Computed values

[r²SCAN] hexagonal AlN (P63mc), wurtzite phase, under uniaxial compressive stress in the [2-1-10] direction (remark: past the first instability in r2SCAN): volumetric strain (expansion positive) under 16% compressive strain = -10.8 %, volumetric strain (expansion positive) under 18% compressive strain = -12.3 %, volumetric strain (expansion positive) under 20% compressive strain = -14.3 %, volumetric strain (expansion positive) under 22% compressive strain = -15.9 %, volumetric strain (expansion positive) under 24% compressive strain = -17.9 %, volumetric strain (expansion positive) under 26% compressive strain = -19.6 %